Computed values

We ran DFT-PBE on trigonal GST-147 and found that its lattice constant a is 4.320 Å and its lattice constant c is 24.36 Å. When it is measured, a = 4.25, c = 23.852 Å (trigonal).

When Cl substituting for O (1-fold site) in grattarolaite (Fe3PO7) (space group R3m) (1 in 21) is calculated with DFT-PBEsol (remark: not the ground state), the lattice constant a is 8.098 Å, the lattice constant c is 7.132 Å, the mean distance from the doped site to its nearest neighbour is 2.053 Å and the change in volume per atom is 4.335 %.

We ran DFT-PBEsol on monoclinic PtIrMn2 (space group C2/m) (remark: not the ground state) and found that its lattice constant a is 9.012 Å, its lattice constant b is 5.282 Å, its lattice constant c is 7.769 Å, its density is 16.20 g/cm³, its mean distance to the nearest neighbour is 2.580 Å and its β of the conventional cell is 124.2 °.

When As substituting for Te (As_{Te}) (next to 1 Cd and 3 Mg) in hexagonal ZnCdMgTe3 (space group P63mc) (1 out of 18) is calculated with DFT-PBEsol, the lattice constant a is 4.428 Å, the lattice constant c is 22.15 Å, the mean distance from the doped site to its 4 nearest neighbours is 2.533 Å and the change in volume per atom is -1.517 %.

We ran DFT-PBE on ZrGe (space group Pnma) and found that its lattice constant a is 7.097 Å, its lattice constant b is 3.939 Å, its lattice constant c is 5.419 Å, its density is 7.185 g/cm³, its mean distance to the nearest neighbour is 2.711 Å and its shortest distance between two atoms is 2.671 Å.

We ran DFT-PBE on orthorhombic In4PSb3 (space group Pmm2) and found that its lattice constant a is 4.570 Å, its lattice constant b is 9.170 Å and its lattice constant c is 6.445 Å.

We ran DFT (LDA) on Ga3P2As (space group I-4m2) and found that its lattice constant a is 3.861 Å, its lattice constant c is 16.37 Å, its density is 4.708 g/cm³, its mean distance to the nearest neighbour is 2.354 Å and its shortest distance between two atoms is 2.344 Å.

When Bi substituting for Hf (Bi_{Hf}) in tetragonal HfZrO4 (space group I-4m2) (1 out of 5) is calculated with DFT-PBE, the lattice constant a is 4.049 Å, the lattice constant c is 10.83 Å, the mean distance from the doped site to its 6 nearest neighbours is 2.232 Å and the change in volume per atom is 2.522 %.